Computed values

Crystal	Symmetry	System	Theory	Electron work function [eV]
B2 CoAl(110) surface	Pm-3m, cubic	d_slab = 10.0 Å	vdW-DF-cx	5.00